Computed values

clean GaN(10-10) slab, Cl atom (bonded to Al) of intact adsorbed AlCl3, areal coverage of 1.01 per square nanometer | HSE06 ΔSCF on r2SCAN+rVV10 geometries (remark: not checked against measurements; at best metastable, as a reacted form is lower) | core-level Cl 2p3/2 binding-energy shift (relative to Cl bonded to Al in gaseous AlCl3) -2.39 eV
PtSSe (S-Pt-Se from the bottom) on PtSe2 bilayer as its top layer slides from the AbC AbC into the AbC BcA stacking, stacking order: bottom → top, anions: uppercase, in-plane lattices: strained to match | optB86b-vdW (remark: not checked against measurements) | lattice constant 3.666 Å | change in the electrostatic potential step (vacuum above minus below) 99.5 mV | switchable 2D polarization (half the magnitude of the change in the vertical dipole per area) 0.440 pC/m
β-Si3N4(0001) surface with 6.0 NH2/nm² and 6.0 NH/nm², reaction N-SiH2(NHtBu)* + H → N-SiH2* + tBuNH2 (ligand's removal by a hydrogen atom; following N-H* + SiH2(NHtBu)2 → N-SiH2(NHtBu)* + tBuNH2; the grafted Si is bonded to one NH of the surface), cell area 1.50 nm² | HSE06-D3(BJ)//r2SCAN+rVV10 | calculated gap of the thin slab with its surface states (before the step) 4.18 eV | highest occupied level of the slab (before the step, relative to vacuum) -4.97 eV | lowest unoccupied level of the slab (before the step, relative to vacuum) -0.79 eV
(101) face of alpha-cristobalite SiO2 carrying 4.9 hydroxyls per square nanometre as single silanols, N atom (in C9H17N2O3Zr; bonded to 2 C and Zr; accepting an H bond from O; one of 2 alike) of the adsorbed product of the step O-Zr(C5H5)(NMe2)2* + O3 → O-Zr(C5H5)(NMe2)(NMeCH2-OOOH)* (earlier: ZrCp(NMe2)3 binds at O-H and loses NMe2 as HNMe2), areal coverage of 0.61 per square nanometer | PBEsol ΔSCF on r2SCAN+rVV10 geometries (remark: not checked against measurements; the product may have lower forms) | core-level N 1s binding-energy shift (relative to N bonded to 2 C and Zr in gaseous ZrCp(NMe2)3, a mean over 3 such atoms) 0.75 eV
reaction Rh(EtCp)(cod)* → Rh(EtCp)* + cod* on Rh(111) precovered with 10.2 H per nm², 1.57 nm² cell, cod: 1,5-cyclooctadiene | rev-vdW-DF2 (remark: this method missed its lab check on clean surfaces' barriers; any barrier to entering the layer is left out; DFT didn't follow the whole path) | energy of the transition state relative to the gas-phase reactant 0.09 eV
amorphous In-Ga-Zn oxide (In:Ga:Zn = 3:1:1), O atom (neighbours Ga at 1.85 Å (which has 4 O), Ga at 1.88 Å (5 O), Ga at 1.99 Å (5 O)), defect-free, quenched sample 7, 1 eV broadening, energy scale calibrated to ZnO's measured peak | r2SCAN with half a core hole (remark: not checked against measurements; a learned potential made the glass) | peak cross-section of the O K-edge absorption (1st of 2 peaks) 1.27 Mb | peak cross-section of the O K-edge absorption (2nd of 2 peaks) 0.81 Mb
Al7ScN8 (Cm, #8), point defect Ca_Al, ordered compound, not a random alloy, Wyckoff site 2a, 4 × N at d_avg = 1.91 Å | r2SCAN with HSE06 band edges (remark: a further charge may be stable; this method missed its lab check) | highest stable charge 0.00 e | lowest stable charge -1 e
silicon carbodiimide nitride (Aea2, #41), point defect Rh_Si | r2SCAN (remark: the spin is unsure) | local moment on the Rh atom (charge +2, in its PAW sphere) 0.18 μB | local moment on the Rh atom (charge 0, in its PAW sphere) 0.50 μB | local moment on the Rh atom (charge -3, in its PAW sphere) 1.50 μB | local moment on the Rh atom (charge -4, in its PAW sphere) 0.86 μB
4H-silicon carbide, S_C-H_i complex, at the k site of C, total magnetic moment 0 μ_B for q = +3 and 1 μ_B for q = +2 | r2SCAN (remark: a lower electronic state was found; it has rearranged away from the named sites; one charge is never the lowest (negative U); the pair isn't bound at some charges; one vibration describes it poorly; such values missed their lab check) | Huang Rhys factor (charge +3, from the geometry of charge +2) 17 | effective phonon energy (charge +3, along the +3/+2 configuration coordinate) 133 meV | effective phonon energy (charge +2, along the +3/+2 configuration coordinate) 78 meV
hydroxylated α-Al2O3(1-102), with 4.1 terminal OH and 4.1 bridging OH per nm², recoil ejection of Al(OH) from the surface, 20.88 eV center-of-mass recoil of Al(OH) along the outward normal, with its Al atom 2.26 Å below the highest atom and 5 Al-O bonds to the substrate, cell area 1.22 nm², T = 0 K, one trajectory | r2SCAN molecular dynamics | kinetic energy of the Al(OH) along the normal (at 5.63 fs) 19.52 eV | kinetic energy of the Al(OH) along the normal (at 11.48 fs) 16.55 eV | kinetic energy of the Al(OH) along the normal (at 17.89 fs) 12.97 eV | kinetic energy of the Al(OH) along the normal (at 25.24 fs) 9.42 eV | kinetic energy of the Al(OH) along the normal (at 32.32 fs) 6.79 eV | kinetic energy of the Al(OH) along the normal (at 42.82 fs) 5.30 eV
Ge4Se3S (P-1), In on Ge's site, an ordered alloy, on the 2i site with 1 S + 2 Se neighbours at a mean 2.53 Å, in the growth that favours it most, with chemical potentials relative to the elements of -1.13 eV for In and 0 eV for Ge | r2SCAN+rVV10 with HSE06 band edges (remark: not checked against measurements) | formation energy with Fermi level at valence band top (charge 0) 0.91 eV | formation energy with Fermi level at valence band top (charge -1) 1.40 eV | formation energy with Fermi level in mid gap 0.68 eV
gas-phase ligand exchange between HfH2(CH3O)2 and SiH4 to form HfH3(CH3O) and SiH3OCH3 | transition-state theory with Eckart tunneling on PW6B95-D3(BJ)//ωB97X-D3(BJ) (remark: not checked against measurements) | log10 of the rate constant in cm³ molecule⁻¹ s⁻¹ (100 °C, high-pressure limit) -26.6 | log10 of the rate constant in cm³ molecule⁻¹ s⁻¹ (200 °C, high-pressure limit) -22.8 | log10 of the rate constant in cm³ molecule⁻¹ s⁻¹ (300 °C, high-pressure limit) -20.4 | log10 of the rate constant in cm³ molecule⁻¹ s⁻¹ (400 °C, high-pressure limit) -19.0
2H-aluminum nitride, C_N-Sc_Al complex, charge +3, atom: Sc with 3 N at 2.03 to 2.09 Å and 1 C at 2.38 Å, part of the defect | HSE06 ΔSCF on r2SCAN geometries (remark: such values missed their lab check, which had only other elements; an unsure alignment) | core-level Sc 2p binding-energy shift (relative to Sc on Al's site at charge 0) 1.93 eV
aqueous-phase hydrolysis of the In-P linkage by water in the In(OH)2(H2O)-PH2 cluster representing InP, hydrolytic cleavage in neat water with 6 additional explicit waters | LC-ωPBE-D3(BJ)/SMD//B3LYP-D4 (remark: this method missed its lab check; in ωB97M-V/SMD it lies below a neighboring minimum, so is no barrier from that side; includes the metal's uptake of water; the metal may hold too few waters) | Gibbs energy of the second transition state relative to the separated reactants (In-P breaks, 25 °C) 11.0 kJ/mol
surface reaction HCOOH_ads → CHOH_ads + O_ads on Mo(110) with 2.9 × 10¹⁴ cm⁻² of preadsorbed (CH3)3CN, supercell area of 1.75 nm² | optB88-vdW//rev-vdW-DF2 (remark: the same calculation in rev-vdW-DF2 missed its lab check on clean surfaces' barriers) | activation barrier from the adsorbed reactant 0.34 eV | reverse activation barrier from the separately adsorbed products 1.78 eV
amorphous 2:1:1 indium-gallium-zinc oxide, O atom (neighbours Zn at 1.91 Å (which has 3 O), Zn at 1.97 Å (4 O), In at 2.15 Å (5 O), Zn at 2.19 Å (5 O)), no defects, quench #7, broadening = 1 eV, energy calibrated to expt. ZnO peak | r2SCAN with a full core hole (remark: such values missed their lab check; a learned potential made the glass) | onset of the O K-edge absorption (where the cross-section reaches 0.25 Mb) 531.98 eV | centroid of the O K-edge absorption (over 528 to 548 eV) 538.28 eV | peak energy of the O K-edge absorption (1st of 3 peaks) 533.6 eV | peak energy of the O K-edge absorption (2nd of 3 peaks) 538.0 eV | peak energy of the O K-edge absorption (3rd of 3 peaks) 542.3 eV
Al diffusion along the Σ13 (431)[-111] symmetric tilt grain boundary in fcc Cu | r2SCAN (remark: this method missed its lab check) | migration barrier of the pair of substitutional Al and a vacancy on Cu sites (along [-111]) 1.26 eV | migration barrier of the pair of substitutional Al and a vacancy on Cu sites (along [2-57]) 1.32 eV
bare monoclinic ZrO2(-111), ligand transfer O* + TiF4 → O-TiF3* + F*, which hands F to a top Zr atom (originally bonded to 6 O), 1.33 nm² cell | rev-vdW-DF2//r2SCAN+rVV10 (remark: not checked against measurements) | activation barrier (from the adsorbed state) 0.24 eV | transition-state energy (relative to the separated reactants) -2.10 eV | reverse barrier 0.12 eV | overall barrier (largest rise from any state to a later one) 0.24 eV
amorphous In-Ga-Zn oxide (In:Ga:Zn = 1:4:1), O atom (neighbours Ga at 1.82 Å (which has 4 O), Ga at 1.87 Å (4 O), Ga at 2.19 Å (5 O); 2.62 Å from the defect) at an O vacancy (charge +2; the missing O was bonded to 2 Ga and 1 Zn; nearest metals Ga at 1.6 Å, Ga at 2.4 Å, Zn at 2.7 Å, Ga at 3.0 Å and Ga at 3.5 Å), 1 eV broadening, energy scale calibrated to ZnO's measured peak | r2SCAN with a full core hole (remark: such values missed their lab check; a learned potential made the glass; includes a lasting rearrangement of the glass) | onset of the O K-edge absorption (where the cross-section reaches 0.25 Mb) 532.37 eV | centroid of the O K-edge absorption (over 528 to 548 eV) 538.59 eV | peak energy of the O K-edge absorption (1st of 3 peaks) 533.9 eV | peak energy of the O K-edge absorption (2nd of 3 peaks) 536.1 eV | peak energy of the O K-edge absorption (3rd of 3 peaks) 539.8 eV
ferromagnetic Ni(111) surface with one top-plane Ni atom replaced by B | rev-vdW-DF2 (remark: this method missed its lab check on pure metals) | substitution energy (B taken from gaseous BH3 minus 3/2 H2, Ni returned to ferromagnetic solid Ni) -0.84 eV | segregation energy (from the like site 4.0 Å deep, negative if this site is favored) -0.45 eV
a free-standing (-111) film of 6 cation layers cut from monoclinic (P21/c) Hf0.5Zr0.5O2, Hf and Zr in alternate planes, 2×1 cell, bare, doped with 2 La for Hf and 1 O vacancy per 88 Å² cell, dopants in the outermost cation layer | r2SCAN on r2SCAN+rVV10 geometries (remark: the same calculation in r2SCAN+rVV10 missed its lab check) | segregation energy from the film's middle (negative if favorable) -1.791 eV per La
indium gallium oxide (amorphous, 1 In per 2 Ga), Ga atom (bonded to 4 O; 2.38 Å from the defect) at interstitial H (charge +1; as a hydroxyl; nearest metals Ga at 2.4 Å, Ga at 2.5 Å, In at 2.6 Å, Ga at 2.9 Å and In at 3.3 Å) | HSE06 on r2SCAN geometries (remark: such values missed their lab check; a learned potential made the glass; includes a lasting rearrangement of the glass) | quadrupole coupling C_Q of ⁷¹Ga 9.3 MHz
single hydrogen atom on the (0001) face of rhenium | r2SCAN+rVV10 (remark: this method missed its lab check on barriers) | hopping diffusion barrier in the easiest direction 0.219 eV
clean, distorted cubic TaN(100) surface, N atom (bonded to 2 C and Zr, and to Ta of the surface; N-C 1.47 Å, N-Zr 2.40 Å, N-surface Ta 2.31 Å; one of 2 alike) of intact adsorbed ZrCp(NMe2)3, areal coverage of 0.65 per square nanometer | r2SCAN ΔSCF on r2SCAN+rVV10 geometries (remark: not checked against measurements; the thin slab distorts; the surface is metastable, as it has a lower form; the slab is probably too thin, so it may be 0.4 eV off) | core-level N 1s binding-energy shift (relative to N bonded to 2 C and Zr in gaseous ZrCp(NMe2)3, a mean over 3 such atoms, after adding the adsorbate-free surface's work function) -0.41 eV | initial-state part of the N 1s shift (relative to N bonded to 2 C and Zr in gaseous ZrCp(NMe2)3, a mean over 3 such atoms, after adding the adsorbate-free surface's work function) 1.52 eV | final-state (screening) part of the N 1s shift (relative to N bonded to 2 C and Zr in gaseous ZrCp(NMe2)3, a mean over 3 such atoms, after adding the adsorbate-free surface's work function) -1.93 eV
sinoite (disilicon dinitride oxide), point defect Sb_Si, total spin moment of 1 μB in the 0 charge state and 0 μB in the -1 charge state | HISS (remark: such values missed their lab check) | emission width at 0 K (electron capture at charge 0) 0.62 eV | emission width at 0 K (hole capture at charge -1) 0.59 eV
gallium zinc oxide (amorphous, 1 Ga per 1 Zn), O atom (bonded to 2 Ga and 2 Zn; 3.36 Å from the defect) at an O vacancy holding one H (charge +1; as H on metal; the missing O was bonded to 1 Ga and 2 Zn; nearest metals Zn at 1.7 Å, Zn at 2.0 Å, Ga at 2.9 Å, Ga at 3.0 Å and Ga at 3.4 Å) | r2SCAN (remark: such values missed their lab check; a learned potential made the glass) | quadrupole coupling C_Q of ¹⁷O 2.82 MHz | field-gradient asymmetry η 0.41
reaction SiCl* → Cl* + Si* on Si-terminated NiSi2(111) precovered with 15.6 Si per nm², supercell area of 1.15 nm² | r2SCAN+rVV10//rev-vdW-DF2 (remark: the same calculation in rev-vdW-DF2 missed its lab check on clean surfaces' barriers; the surface itself rearranges; the barrier may be too high, as the path starts above the reactants' lowest state) | activation barrier from the adsorbed reactant 0.97 eV | reverse activation barrier from the separately adsorbed products 0.76 eV
indium gallium oxide (amorphous, 1 In per 5 Ga), O atom (neighbours Ga at 1.85 Å (which has 4 O), Ga at 1.90 Å (5 O), In at 2.10 Å (6 O); 2.37 Å from the defect) at an O vacancy (charge +2; the missing O was bonded to 1 In and 2 Ga; nearest metals In at 2.3 Å, Ga at 2.5 Å, Ga at 2.9 Å, Ga at 3.1 Å and Ga at 3.3 Å) | LAK on r2SCAN geometries (remark: such values missed their lab check; a learned potential made the glass; includes a lasting rearrangement of the glass) | quadrupole coupling C_Q of ¹⁷O 4.98 MHz | field-gradient asymmetry η 0.80
bare monoclinic HfO2(-111), etch step *OH + *OH → *O + H2O(g) (H2O forming from OH and a neighbouring OH; once the site has reacted with 2 HF), 1.31 nm² cell | rev-vdW-DF2//r2SCAN+rVV10 (remark: not checked against measurements; other bonds change too; the initial surface may have a lower form; the reference surface relaxed to a lower form) | reaction energy (to the separated products) 2.82 eV | reaction energy (to the separated products, at the best site found) 1.35 eV
Si0.5Ge0.5(100)-(2×1), with one H on each dimer atom, band of the bend of SiH bonded to two Ge and Si (2 modes per cell) at the reacting site after the step Si-H* + Hf(NMe2)4 → Si-Hf(NMe2)3* + HNMe2, 1.2 nm² cell | rev-vdW-DF2 (remark: not checked against measurements; one random arrangement of the alloy; the product may have lower forms) | infrared intensity (per cell, field normal to the surface) 0.1 km/mol
a-InGaZnO4 at a low density of 5.24 g/cm³, O atom (of a hydroxyl; neighbours Ga at 1.96 Å (which has 4 O), Zn at 2.04 Å (5 O), In at 2.52 Å (6 O); H at 0.984 Å; 0.98 Å from the defect) at interstitial H (charge +1; as a hydroxyl; nearest metals Ga at 2.4 Å, Zn at 2.5 Å, In at 2.9 Å, Zn at 2.9 Å and Zn at 3.0 Å), 1 eV smearing, energy calibration from the experimental ZnO peak position | r2SCAN with half a core hole (remark: such values missed their lab check; a learned potential made the glass; includes a lasting rearrangement of the glass) | onset of the O K-edge absorption (where the cross-section reaches 0.25 Mb) 534.01 eV | centroid of the O K-edge absorption (over 528 to 548 eV) 540.11 eV | peak energy of the O K-edge absorption (the only peak) 539.7 eV
amorphous In-Ga-Zn oxide (In:Ga:Zn = 2:3:1), O atom (bonded to 1 In, 1 Ga and 1 Zn; 2.73 Å from the defect) at an O vacancy (charge 0; the missing O was bonded to 3 In; nearest metals In at 1.4 Å, In at 2.1 Å, In at 2.2 Å, Ga at 3.1 Å and Zn at 3.3 Å) | HSE06 on r2SCAN geometries (remark: such values missed their lab check; a learned potential made the glass) | quadrupole coupling C_Q of ¹⁷O 5.62 MHz